Calculated properties

crystal  space group  case  functional  remark  result
Ni-doped Σ5 (210)[001] symmetric tilt grain boundary in bcc Mo  -  1.13 at/nm² of solute  DFT (r2SCAN)  this method missed its lab check  ΔE<sub>seg</sub> of the lowest-energy segregation site vs. the most stable bulk Mo site (negative = favourable) -1.54 eV
the gas-phase protolysis W(OH)3Cl3 + H2O → W(OH)4Cl2 + HCl  -  -  ωB97X-D3(BJ)  -  Δ‡S at 298 K and 1 bar (singlet PES, referenced to separated reactants) -165.0 J/(mol K); ΔZPE‡ (singlet, relative to separated reactants) 1.4 kJ mol⁻¹
SiO<sub>2</sub> (amorphous, densified)  -  reaction Si-O + H2 → Si-H + H-O of one molecule with one Si-O bond, at a typical Si–O–Si linkage of 142°, breaking bond 1.61 Å, target Si bonded to 4 O, leaving O to 2 Si  PBE0-D3(BJ) on r²SCAN+rVV10 geometries  the same calculation in r2SCAN+rVV10 missed its lab check on reaction energies; the glass is a bond-switching model  ΔE<sub>rxn</sub> (vs. free molecule + empty glass, negative = favourable) 1.67 eV
H-passivated Si(100)-2×1 surface made up of H–Si–Si–H dimers  -  band of the C-C stretch of CH bonded to two C and Hf (mixed with the bend of CH bonded to two C and Hf; the 2nd highest in wavenumber of 3 such; 5 modes per cell) at the reacting site after the step Si-H* + Hf(MeCp)2Me(OMe) → Si-Hf(MeCp)2(OMe)* + CH4, A<sub>cell</sub> = 1.2 nm²  rev-vdW-DF2  the product may have lower forms  mean length of the bonds involved in the stretch 1.421 angstrom
rutile O<sub>2</sub>Sn  P4<sub>2</sub>/mnm  In–In defect pair (In<sub>Sn</sub>–In<sub>Sn</sub>), charge +1, spin 3/2, about C1 symmetry, nucleus: O with 2 Sn at 2.16 to 2.18 Å and 1 In at 2.30 Å, 3.37 Å from the atom with the most spin  r²SCAN on HSE06 geometries  a lower, rearranged state exists; a state with opposed spins is lower; the ground state is unsure  e²qQ/h for ¹⁷O -10.3 MHz; atomic spin population (Voronoi partitioning) 0.744 electrons
amorphous indium gallium zinc oxide with an atomic ratio of In:Ga:Zn = 1:2:1  -  O atom (bonded to 1 In, 1 Ga and 1 Zn; 3.22 Å from the defect) at an O vacancy (charge 0; the missing O was bonded to 1 In, 1 Ga and 1 Zn; nearest metals Ga at 1.7 Å, In at 1.8 Å, Zn at 1.9 Å, Ga at 3.7 Å and In at 4.0 Å)  LAK on r²SCAN geometries  such values missed their lab check; a learned potential made the glass  ¹⁷O quadrupolar coupling constant C_Q 3.76 MHz
perovskite (SrTiO<sub>3</sub>)_8 containing 2 Sr-site Bi and 2 Ti-site Sc  -  single special quasirandom structure, zero stress, SG Cc, pseudocubic a ≤ b ≤ c, monodomain, 0 K, clamped  DFT (LDA)  the same calculation in r2SCAN+rVV10 missed its lab check; the cell is polar, so this may be a frozen ferroelectric's response; omits the quantum motion that keeps real SrTiO3 non-polar  mean static relative permittivity 61.7; total (electronic + ionic) dielectric constant along a 98.0; static permittivity in the b direction 43.5; static relative permittivity along the c axis 43.5
anatase TiO2  I41/amd  Y on Ti's site next to interstitial H, charge +1, spin 1/2, about Cs symmetry, nucleus: O with 2 Ti at 2.13 Å and 1 Y at 2.34 Å, with the most spin  hybrid DFT (HSE06)  a lower, rearranged state exists  isotropic ¹⁷O HFCC -48.7 MHz; ¹⁷O anisotropic HFCC A<sub>aniso</sub> (A∥ = A<sub>iso</sub> + 2A_aniso) -131 MHz; e²qQ/h for ¹⁷O -14.7 MHz; EFG asymmetry parameter η 0.30; atomic spin population (Voronoi partitioning) 0.897 electrons; s contribution to the site's PAW-sphere spin magnetisation 0.013 electrons
amorphous indium gallium zinc oxide with an atomic ratio of In:Ga:Zn = 3:2:1  -  In atom (with a share of the trapped electrons; neighbours O at 2.17, 2.19, 2.19 and 2.36 Å; nearest metal In at 2.88 Å; 2.01 Å from the defect) at an O vacancy holding one H (charge -1; as H on metal; the missing O was bonded to 3 In; nearest metals In at 1.9 Å, In at 2.0 Å, In at 2.4 Å, In at 3.0 Å and Ga at 3.5 Å)  HSE06 on r²SCAN geometries  such values missed their lab check, which had only other elements; a learned potential made the glass; metals trap two of the electrons, and in HSE06 such forms are almost never as stable as charge +1  indium-115 quadrupolar coupling C_Q -254 MHz; EFG asymmetry parameter η 0.71
InP  F-43m  Cu on In's site at the P core of the perfect 60° dislocation, Burgers vector 1/2⟨110⟩, line along ⟨110⟩, glide plane (111), core structure: glide set, with a 5/7 ring and a single period, one defect per 16.7 Å of line  dielectric-dependent r²SCAN hybrid on r²SCAN geometries  the same calculation in r2SCAN missed its lab check in Si; the core shifts or is rebuilt, so it depends on the defects' spacing; includes the potential of a charged line, which depends on the cell  E<sub>b</sub> to the dislocation, attraction positive, E<sub>F</sub> − E<sub>VBM</sub> = 63% of E<sub>g</sub>, q = +2 at the core and -2 in the bulk 1.13 eV
loss of one H atom from adsorbed CH<sub>3</sub>N(CH<sub>3</sub>)CHCH to the Co/Si-terminated CoSi<sub>2</sub>(110) surface, leaving CH<sub>3</sub>N(CH<sub>2</sub>)CHCH* and H*  -  -  rev-vdW-DF2  this method missed its lab check  E<sub>TS</sub> − E<sub>IS</sub>, with the adsorbed reactant as initial state 0.96 eV
O vacancy near the SiO<sub>2</sub> interface on the polar faces of 4H-SiC (model 3)  -  0.7 Å into the amorphous SiO2 from interface 1, the Si face, (0001), of 4H-SiC against SiO2, total charge 0, reaction: among the atoms of Si-Si + H2, a step that breaks H-H and forms Si-H and Si-H  hybrid DFT (HSE06)  one path at one site in one model; not checked against measurements  initial-state energy relative to the isolated neutral site and gas-phase H<sub>2</sub> 0.02 eV; final-state energy, E<sub>FS</sub>, with the bare neutral site and H<sub>2</sub> in the gas phase as the energy zero -2.01 eV
baddeleyite (O<sub>2</sub>Zr)  -  Ge–Si defect pair (Ge<sub>Zr</sub>–Si<sub>Zr</sub>), charge -1, spin 1/2, about C1 symmetry, nucleus: O with 1 Ge at 1.85 Å and 2 Zr at 2.07 to 2.17 Å, 1.85 Å from the atom with the most spin  r²SCAN on HSE06 geometries  this charge is never the stable one; in a test radical the isotropic part was over 25% off the all-electron value  isotropic ¹⁷O HFCC -53.6 MHz; ¹⁷O anisotropic HFCC A<sub>aniso</sub> (A∥ = A<sub>iso</sub> + 2A_aniso) -14.6 MHz
amorphous indium gallium oxide with an atomic In:Ga ratio of 1:1  -  Ga atom (bonded to 4 O; 3.25 Å from the defect) at interstitial H (charge -1; as a hydroxyl; nearest metals In at 2.4 Å, Ga at 2.4 Å, Ga at 2.5 Å, Ga at 2.8 Å and Ga at 3.1 Å)  DFT (r2SCAN)  such values missed their lab check; a learned potential made the glass; it may ionize in a larger cell; metals trap two of the electrons, and in HSE06 such forms are almost never as stable as charge +1  C_Q (e²qQ/h) of ⁷¹Ga 18.3 MHz; EFG asymmetry parameter η 0.78
the reaction Cu(hfac)(vtms)* → Cu(vtms)* + hfac* on Al-terminated θ-CuAl2(001) precovered with 5.5 C2H5 per nm²  -  1.83 nm² cell, hfac: hexafluoroacetylacetonate, vtms: vinyltrimethylsilane, SiC5H12  RPBE//rev-vdW-DF2  the surface itself rearranges; the layer rearranges into a higher form than its reference, and a lower one may exist; any barrier to entering the layer is left out; no saddle was found on the path  E<sub>a</sub>,app along the proposed path (gas-phase reactant as reference) 4.25 eV
La/Nb co-substituted Pca2₁ HfO<sub>2</sub> (La on 6.25% of cation sites, Nb on 6.25% of cation sites)  -  in-plane cell vectors of the polar phase's (001) plane scaled by +2% biaxial strain, own orientation of lowest energy, one special quasi-random Hf<sub>28</sub>La<sub>2</sub>Nb<sub>2</sub>O<sub>64</sub> cell  DFT (LDA)  not checked against measurements  shortest cell edge in the pseudocubic setting 4.949 angstrom; pseudocubic lattice parameter b<sub>pc</sub>, with a<sub>pc</sub> ≤ b<sub>pc</sub> ≤ c<sub>pc</sub> 5.118 angstrom; length of the longest pseudocubic cell edge 5.307 angstrom
CoCp2 adsorbed on fluorinated β-Ga2O3(010), with 2.9 terminal F and 8.7 bridging F per nm²  -  coverage 0.73 per nm², intact  HSE06-D3//r²SCAN+rVV10  not checked against measurements; the surface is metastable, as it has a lower form; a bond of the surface opens  E<sub>ad</sub> (negative values indicate attraction to the surface) -1.80 eV
aqueous [Bi(NO3)2(H2O)4]⁺  -  distorted dodecahedral, singlet, ligand bound by 4 O; ligand, in any protonation state: nitrate  B3LYP-D4/C-PCM with no outer waters  -  O–H distance for the bond involving the most positive hydrogen atom 0.973 angstrom; zero-point energy 335.3 kJ mol⁻¹; number of atoms coordinated to Bi 8
the aqueous cleavage of the Si-N bond of Si(OSiH3)2(NH2)-NHSiH3 (a cluster model of silicon oxynitride) by HF with HCl  -  3 further explicit waters, etchant at 1 mol/L, its parts already together, associative path  ωB97M-V/SMD//B3LYP-D4  this method missed its lab check  electronic energy of adduct INT3 minus the sum of the electronic energies of the isolated reactants -179.8 kJ mol⁻¹; relative electronic energy of TS4 (Si–N bond breaking, separated reactants set to zero) -129.3 kJ mol⁻¹; electronic energy of the post-reaction complex with respect to the separated reactants -193.5 kJ mol⁻¹
atomic H adsorbed on Ni-terminated δ-Ni2Si(100) (axes b < a < c) precovered with 7.6 CH3 per nm²  -  1.05 nm² cell  RPBE//rev-vdW-DF2  the same calculation in rev-vdW-DF2 missed its lab check on clean surfaces; the search may have missed a lower arrangement of the layer  formation energy relative to H<sub>2</sub>(g) 0.12 eV; coverage-induced change in adsorption energy from the clean surface (positive if weaker) 0.30 eV
cubic BN  F-43m  Co-for-B substitution (Co<sub>B</sub>), charge q = 0, 2S = 2  DFT (r2SCAN)  rough, as its electronic state depends on the k-points  off-center displacement of Co 0.00 angstrom
orthorhombic-phase (100) Hf<sub>0.5</sub>Zr<sub>0.5</sub>O<sub>2</sub> on top of a-SiO<sub>2</sub>  -  O atom (bonded to 2 Hf at 2.06 to 2.15 Å and 1 Zr at 2.11 Å; 2.8 Å from the defect's centre; 2.0 Å into the orthorhombic Hf0.5Zr0.5O2 from the interface) at an O vacancy with added 2 F (charge +1; spin moment 1 μB; at the interface) in a stack  hybrid DFT (HSE06)  one small model of the interface; the alloy is an ordered stand-in  ground-state intrinsic atomic orbital (IAO) charge on the oxygen atom -0.80 e
non-crystalline HfF<sub>4</sub>  -  ligand transfer F* + SiCl3(CH3) → Cl* + SiFCl2(CH3), which hands Cl to a top Hf atom (originally bonded to 6 F), A = 1.39 nm² per surface cell  rev-vdW-DF2//r²SCAN+rVV10  r2SCAN+rVV10 missed its lab check on barriers; one site of one small amorphous model  E<sub>a</sub> from the adsorbed state 0.58 eV; energy of the TS referenced to the separated reactants 0.12 eV; energy barrier of the back reaction from the adsorbed products 0.74 eV; E<sub>a</sub>,overall (largest rise from any state to a later one, incl. desorption) 0.58 eV
amorphous indium gallium oxide with an atomic In:Ga ratio of 3:1  -  O atom (bonded to 2 In and 1 Ga; 3.36 Å from the defect) at interstitial H (charge -1; as a hydroxyl; nearest metals Ga at 2.3 Å, In at 2.6 Å, In at 2.8 Å, Ga at 3.0 Å and In at 3.3 Å)  DFT (r2SCAN)  not checked against measurements; a learned potential made the glass; the structure isn't a minimum in HSE06; it may ionize in a larger cell; metals trap two of the electrons, and in HSE06 such forms are almost never as stable as charge +1; includes a lasting rearrangement of the glass; without the cell's charged background, about 0.2 eV higher per unit of positive charge; with the core hole its sign may differ  initial-state ΔBE(O 1s) vs. the O mean in the defect-free film -0.02 eV; change in the atom's initial-state O 1s binding energy on introducing the defect 0.11 eV